Computed values

PBEsol on r2SCAN geometries gives the model's only O atom bonded to five Zr in the amorphous ZrO2 in a stack of amorphous ZrO2 between Pt(111) electrodes (remark: atoms' shifts narrowly missed their lab check; one small model of the interface; the shift's zero is unsure by a few tenths of an eV) an initial-state O 1s binding-energy shift (relative to the mean line 3 to 5.5 Å from the metal in the amorphous ZrO2) of -0.15 eV. r2SCAN+rVV10 gives the reaction Si-C + H2S → Si-SH + H-C of one molecule with one Si-C bond in CH2-bridged OSG (SiCOH) with CH2 at 25% of the bridging sites (modeled as Si32C16O48H32) (at one 1.9 Å bond picked for a low product, with the attacked Si bonded to 1 O and 3 C, and the leaving C to 2 H and 2 Si at angles of 108°, 109° and 117° to the bond, with the molecule beside it, before it reacts) (remark: the glass is a bond-switching model) a Bader charge on the attacked Si atom of 2.92 e, a net Bader charge on the departing C of -1.45 e, a Bader charge of the sulfur from the molecule of 0.05 e and a transferred-H Bader charge of -0.01 e. r2SCAN predicts that the Cl interstitial (Cl_i) in CuAl [C2/m, No. 12] (with one Cu atom displaced from its lattice site, β = 125°) (remark: not checked against measurements; a lower pair with a displaced host atom isn't counted) has a formation energy above that of the most favorable Cl site, at the Cu-rich extreme where the formation energy of a native defect falls to zero of 0.50 eV, a formation energy above that of the most favorable Cl site, at the Al-rich extreme where the formation energy of a native defect falls to zero of 0.66 eV and a formation energy relative to the most stable Cl site, at the midpoint of the chemical potential range of 0.43 eV. binary-encounter-Bethe (BEB) theory on G0W0 levels//ωB97X-D3(BJ) predicts that gaseous FeOF2 (name: difluorooxoiron) (remark: not checked against measurements) has a peak electron-impact total ionization cross section (TICS) of 7.12 Å² and an electron energy at the ionization cross section maximum of 118 eV. HSE06 predicts that substitutional C on the O site (CO) in HfZrO4 [Pc, No. 7] (1Hf+2Zr-coordinated O site (mean 2.11 Å), net spin polarization 1 μB in the +1 charge state and 0 μB in the 0 charge state, +1 state taken in its metastable configuration) (remark: one charge is never the lowest (negative U); such values missed their lab check) has an emission bandwidth at 0 K for electron capture by a center of charge +1 of 0.50 eV. harmonic transition-state theory on optB88-vdW//rev-vdW-DF2 predicts that the reaction HCOOH* → COOH* + H* on Ru(10-15) precovered with 1.2 dmbd per nm² (1.69 nm² cell, dmbd: 2,3-dimethylbutadiene) (remark: the same calculation in rev-vdW-DF2 missed its lab check on clean surfaces' barriers) has a log10(k_rev/s⁻¹) at 300 °C, per site at unit coverages of 2.7. r2SCAN+rVV10 gives bare InP(110) following nitrogen adsorption, 8.2 × 10¹⁴ cm⁻² N added (periodic surface cell, 1.47 nm² in area) (remark: a rebuilt layer, which a real surface needn't reach; this coverage is unstable against its neighbours, or a lower structure was missed) an avg. In-P back bond length, surface before modification, intact bonds, surface In with 1 added N of 2.543 Å and an average backbond length to P after the modification for surface In bound to 1 of the added N (intact backbonds only) of 2.554 Å. PBEsol predicts that an individual Rh adatom on Rh(111) with a 25% monolayer coverage of S (remark: the same calculation in r2SCAN+rVV10 missed its lab check on metal adatoms; the added element's arrangement is assumed) has an Ead, free-atom reference (negative for exothermic adsorption) of -5.698 eV.